DFT results

| compound | symmetry | theory | reflectance (450 nm) [%] | reflectance (550 nm) [%] | reflectance (633 nm) [%] | reflectance (650 nm) [%] |
|---|---|---|---|---|---|---|
| Sc3GaC | Pm-3m | DFT (r2SCAN) | 57 | 47 | 44 | 43 |
| In6Ga | C2/m | DFT (r2SCAN) | 88 | 86 | 85 | 85 |
| HfZrAg6 | Pmm2 | DFT (r2SCAN) | 46 | 54 | 54 | 54 |
| Ca2Ni4SnSb3 | P-4m2 | DFT (r2SCAN) | 34 | 40 | 48 | 49 |